[r2SCAN] rhombohedral perovskite LaAlO₃, under biaxial strain of -4.5% in the (0001) plane: strain normal to the (0001) plane = 2.217 %
[r2SCAN] MgSn₄Se₅ in R3̄m, no. 166, under biaxial strain of +1% in the (0001) plane: strain normal to the (0001) plane = -0.969 %
[PBEsol] GaAlN2 in R3m, +2.4% biaxial strain in the (0001) plane: strain normal to the (0001) plane = -0.963 %
[r2SCAN] SnGe in P3̄m1, no. 164, under biaxial strain of +1.6% in the (0001) plane: strain normal to the (0001) plane = -0.749 %
[r2SCAN+D3(BJ)] ZrSn₂Se₄Te₂ in P3m1, no. 156, under biaxial strain of +0.75% in the (0001) plane: strain normal to the (0001) plane = -0.658 %
[r2SCAN] Cd₄Hg₂STe₅ in P3m1, no. 156, under biaxial strain of -2% in the (0001) plane: strain normal to the (0001) plane = 1.670 %
[r2SCAN] Sc₂AlN₃ in P3̄m1, no. 164, under biaxial strain of -1% in the (0001) plane: strain normal to the (0001) plane = 0.371 %
[r2SCAN] Ga₂BP₃ in P3m1, no. 156, under biaxial strain of -0.75% in the (0001) plane: strain normal to the (0001) plane = 0.271 %
[r2SCAN+D3(BJ)] TaPt₂SSe₅ in P3m1, no. 156, under biaxial strain of -1.6% in the (0001) plane: strain normal to the (0001) plane = 2.273 %
[r2SCAN] Ni₂Ge in P6₃/mmc, no. 194, under biaxial strain of +2% in the (0001) plane: strain normal to the (0001) plane = -1.242 %
[r2SCAN+D3(BJ)] SnS₂ in R3̄m, no. 166, under biaxial strain of -1.6% in the (0001) plane: strain normal to the (0001) plane = 1.136 %
[r2SCAN] In₂Al₃N₅ in R3m, no. 160, under biaxial strain of -1% in the (0001) plane: strain normal to the (0001) plane = 0.461 %
[r2SCAN] Mg5ZnO6 in P-3m1, +2.25% biaxial strain in the (0001) plane: strain normal to the (0001) plane = -0.937 %
[r2SCAN] Hg₃Zn₅S₅Se₃ in P3m1, no. 156, under biaxial strain of -2.4% in the (0001) plane: strain normal to the (0001) plane = 1.730 %
[r2SCAN] MgCdSSe in R3m, no. 160, under biaxial strain of -1.5% in the (0001) plane: strain normal to the (0001) plane = 1.230 %
[r2SCAN] ilmenite-type ZnSnO₃ in R3̄, no. 148, under biaxial strain of +1.5% in the (0001) plane: strain normal to the (0001) plane = -1.285 %